Calculations on HgCd7S6Te2 [P3m1] with SevenNet-0 (machine-learned potential) yield a formation energy of -0.51 eV per atom. With MACE-MPA-0 (machine-learned potential), we obtain for Zr4C3 [R-3m, rhombohedral] a formation energy of -0.80 eV per atom. With DFT-PBEsol, we obtain for Na2Se3 [Cmc21] a formation energy of -0.65 eV per atom. With DFT (r2SCAN), we obtain for Pb2SrInO6 [Fm-3m, cubic] (remark: doubtful: it includes the strain energy of another functional's geometry) a formation energy of -0.96 eV per atom. With PET-OMat-S (machine-learned potential), we obtain for InSbSeTe2 [R3m, rhombohedral] (remark: doubtful: it includes the strain energy of another functional's geometry) a formation energy of -0.25 eV per atom. With DFT-PBEsol, we obtain for SnZnO2 [P3m1, trigonal] a formation energy of -1.17 eV per atom. With DFT-PBEsol, we obtain for Si2GeSn [P3m1, trigonal] (remark: doubtful: it includes the strain energy of another functional's geometry) a formation energy of 0.15 eV per atom. With DFT-PBEsol, we obtain for Sc2InAlO6 [P-6m2] a formation energy of -2.91 eV per atom. With PET-OMat-S (machine-learned potential), we obtain for Ta2NbCN2 [Cm, monoclinic] (Cm ordering, 56% unlike pairs) a formation energy of -0.86 eV per atom. With DFT (r2SCAN), we obtain for Sr2PbNbO6 [P4mm, tetragonal] a formation energy of -2.50 eV per atom. With DFT-PBE, we obtain for BiScO3 (bismuth scandate) [P4mm, tetragonal] (remark: doubtful: it includes the strain energy of another functional's geometry) a formation energy of -2.26 eV per atom. With DFT-PBE, we obtain for Lu4NiP [P4/mcc, tetragonal] a formation energy of -0.59 eV per atom. With SevenNet-l3i5 (machine-learned potential), we obtain for B3P2Sb [Cmc21, orthorhombic] a formation energy of -0.08 eV per atom. With DFT-PBE, we obtain for Sc3AlN4 [P4/mmm, tetragonal] a formation energy of -1.65 eV per atom. Calculations on a sheet of InGaO2 with SevenNet-l3i5 (machine-learned potential) yield a formation energy of -1.19 eV per atom. With DFT (LDA), we obtain for Sn3S2Se4 [R3, rhombohedral] (remark: doubtful: it includes the strain energy of another functional's geometry) a formation energy of -0.38 eV per atom. Calculations on TaNb2N3 [Amm2, orthorhombic] with DFT-PBE yield a formation energy of -1.12 eV per atom. Calculations on TiPtS2Se2 [P-3m1] with rev-vdW-DF2 yield a formation energy of -0.84 eV per atom. With SevenNet-l3i5 (machine-learned potential), we obtain for AlB2N3 [Cmc21, orthorhombic] a formation energy of -1.04 eV per atom. Calculations on Mg2ZrGeO6 [R3, rhombohedral] with MACE-MPA-0 (machine-learned potential) yield a formation energy of -2.70 eV per atom. Calculations on B2 TiPt [Pm-3m, cubic] with DFT (r2SCAN) (remark: doubtful: it includes the strain energy of another functional's geometry) yield a formation energy of -0.83 eV per atom. With PBE+D3(BJ), we obtain for ZrCl3 (zirconium trichloride) [P63/mcm, hexagonal] a formation energy of -1.86 eV per atom. When ZrCl3 (phase not stated) is measured, the formation enthalpy is -719.6 kJ/mol, or -1.865 eV/atom. With MACE-MPA-0 (machine-learned potential), we obtain for TiW3Al2C2 [P-3m1, trigonal] (P-3m1 ordering, 0% unlike pairs) a formation energy of -0.22 eV per atom. Calculations on CsKPb2I6 [P4/mmm] with DFT-PBEsol yield a formation energy of -1.10 eV per atom.